Computed values

Compound & Theory & Remark & Energy change upon incorporation by exchange with a surface atom [eV] \\
\hline
single Mo adatom on the Cu(100) surface alloy with 25 at.% Au in the outermost layer & r2SCAN+rVV10 & the adatom is metastable, as it's lower once it enters or rearranges the surface; the added element's arrangement is assumed & -0.291 \\